- rearranged form of amorphous SiO2 with F, one impact of a neutral 50 eV Ar atom, incident along the normal, aimed at a point 0.1 Å from the middle of the widest gap between the top atoms, on a line that passes 1.84 Å from F 0.5 Å below the top and 1.56 Å from O 1.2 Å below the top, slab at 0 K, depths below the host's highest atom, negative above it: r2SCAN molecular dynamics (remark: one trajectory, not a mean; a learned potential made the glass) gain in potential energy (at 27.2 fs) 4.20 eV, gain in potential energy (at 31.9 fs) 7.93 eV, gain in potential energy (at 41.7 fs) 20.74 eV, gain in potential energy (at 43.1 fs) 21.02 eV, gain in potential energy (at 72.7 fs) 27.33 eV, gain in potential energy (at 138.9 fs) 27.50 eV
- Si0.5Ge0.5(100)-(2×1) with its dimer atoms each bearing one H, etch step (*Ge)(*GeH)(*Si)SiH + HF(g) → (*Ge)(*GeH)(*Si)SiF + H2(g) (HF replacing H), at a site where one Si atom starts bonded to H at 1.49, Si at 2.36, Ge at 2.40, Ge at 2.45 Å, 1.22 nm² cell: transition-state theory on ωB97M-V//r2SCAN+rVV10 with a CCSD(T) cluster correction (remark: r2SCAN+rVV10 missed its lab check on barriers; one random arrangement of the alloy) log10 of the rate of crossing the barrier in s⁻¹ (from the gas at 1 Torr, per free site, 25 °C) -20.1, log10 of the rate of crossing the barrier in s⁻¹ (from the gas at 1 Torr, per free site, 250 °C) -10.1, log10 of the rate of crossing the barrier in s⁻¹ (from the gas at 1 Torr, per free site, 600 °C) -4.6, log10 of the rate constant of crossing the barrier in s⁻¹ (from the adsorbed state, 25 °C) -13.8, log10 of the rate constant of crossing the barrier in s⁻¹ (from the adsorbed state, 250 °C) -2.7
- dissociation of adsorbed SiH2F2 into SiH2F* and F* on Si-terminated Mo3Si(110): optB88-vdW//rev-vdW-DF2 (remark: not checked against measurements) reaction energy (each species adsorbed separately) 0.43 eV
- layered hexagonal (held flat) AlN with In on 50% of the cation sites, stress-free, one quasi-random Al24In24N48 cell: r2SCAN+rVV10 mean Bader charge of Al 2.50 e, mean Bader charge of In 1.62 e, mean Bader charge of N -2.06 e
- bixbyite In2O3, complex of the oxygen self-interstitial and a hydrogen interstitial (O_i–H_i), charge 0, spin 1/2, about C1 symmetry, nucleus: In with 7 O at 2.16 to 2.39 Å and 1 H at 2.43 Å, 2.18 Å from the atom with the most spin: PBEsol on HSE06 geometries (remark: this charge is never the stable one; the isotropic part lacks core polarization) isotropic ¹¹⁵In hyperfine coupling a -123 MHz, axial ¹¹⁵In hyperfine coupling b (A∥ = a + 2b) 3.32 MHz
- free-standing brookite TiO2 nanosheet with (210) faces and 4 cation layers, indexed on a 9.2 × 5.4 × 5.1 Å cell, bare: r2SCAN on r2SCAN+rVV10 geometries (remark: not checked against measurements) surface energy (mean of both faces) 0.9 J/m², magnitude of the difference between its faces' vacuum levels 0.01 eV
- non-crystalline In–Ga–Zn oxide with [In]:[Ga]:[Zn] = 5:1:3, O atom (of a hydroxyl; neighbours Zn at 2.25 Å (which has 5 O), In at 2.33 Å (6 O), In at 2.48 Å (5 O); H at 0.969 Å; 0.97 Å from the defect) at interstitial H (charge +1; as a hydroxyl; nearest metals Zn at 2.6 Å, In at 2.8 Å, Zn at 2.8 Å, In at 2.9 Å and Ga at 3.0 Å), 1 eV broadening, energy scale calibrated to ZnO's measured peak: LAK with a full core hole on r2SCAN geometries (remark: not checked against measurements; a learned potential made the glass; includes a lasting rearrangement of the glass) peak cross-section of the O K-edge absorption (1st of 3 peaks) 1.42 Mb, peak cross-section of the O K-edge absorption (2nd of 3 peaks) 0.73 Mb, peak cross-section of the O K-edge absorption (3rd of 3 peaks) 0.43 Mb
- first intermediate in the aqueous cleavage of the Si-O bond of Si(OH)2-O in the ring Si(OH)2O(SiH2O)3 (a cluster model of SiO2) by acid hydrolysis with H3O⁺, 3 further explicit waters, etchant at 1 mol/L, associative path; at this point: adduct: B3LYP-D4/C-PCM Si-O distance (bond to the leaving group) 1.707 Å